Simulation summary

| Compound | Space group | Case | Method | Work function [eV] |
|---|---|---|---|---|
| terbium rhodium silicide Tb2Rh6Si | #225 | (211)-oriented surface | r2SCAN | 4.1 |
| BaMg4Si3 | P4/mmm | (102) surface | r2SCAN | 3.5 |
| NOZr3 | #12 | (11-1)-oriented surface | r2SCAN | 3.3 |
| hafnium gallium nitride Hf3GaN | #63 | (130)-oriented surface | r2SCAN | 4.0 |
| Sr4Cd3Tl | I4/mmm | (114) surface | r2SCAN | 2.9 |
| neodymium chromium boride NdCrB4 | #55 | (101)-oriented surface | r2SCAN | 3.7 |
| nickel platinum silicide Ni7PtSi8 | #2 | (02-1)-oriented surface, spin polarization neglected | r2SCAN | 4.9 |
| Tm-Mg-Ir compound Tm3MgIr4 | #166 | (01-18)-oriented surface | r2SCAN | 4.0 |
| barium copper arsenide BaCu4As3 | #123 | (103)-oriented surface | r2SCAN | 3.8 |
| Ti3Ni4Al2 | P-3m1 | (01-13) surface, no spin | r2SCAN | 4.5 |
| Tb-Rh-Al compound Tb2RhAl3 | #166 | (11-23)-oriented surface | r2SCAN | 3.6 |
| Fe-Co compound Fe4Co3 | #166 | (10-17)-oriented surface | r2SCAN | 4.9 |